PBE run on B6NP3Sb2 (P3m1, no. 156) finished: DOS within ~0.4 eV of EF = 0.059 states/eV per atom
WC run on AuAg2Cu2In7 (P2) finished: DOS within ~0.4 eV of EF = 0.360 states/eV per atom
PBEsol run on Hf4Co7Ge6 (Im-3m, no. 229), (110)-plane biaxial strain: +2.4%, cell clamped out of plane (remark: doubtful: the average over energy may be far from the value at the Fermi level itself, and can even change the other way) finished: DOS within ~0.4 eV of EF = 0.489 states/eV per atom
r2SCAN run on PdNi7Ge4Si4 (Pm), +2.25% biaxial strain in the (001) plane finished: DOS within ~0.4 eV of EF = 0.323 states/eV per atom, average in-plane stress (σxx + σyy)/2 (tensile > 0) = 3.671 GPa
PBE run on Ni2Co21B6 (Fm-3m, no. 225) finished: DOS within ~0.4 eV of EF = 1.177 states/eV per atom, spin polarization around the Fermi energy = -59.65 %, maximum site-projected spin moment = 1.618 μ_B
PBEsol run on MoReS2Te2 (Imm2, no. 44) finished: DOS within ~0.4 eV of EF = 0.421 states/eV per atom
LDA run on TaNbSeSTe2 (P3m1, no. 156), 4 GPa finished: DOS within ~0.4 eV of EF = 0.767 states/eV per atom
RPBE run on HfSn3Se8 (Pm-3m), at 8 GPa finished: DOS within ~0.4 eV of EF = 0.641 states/eV per atom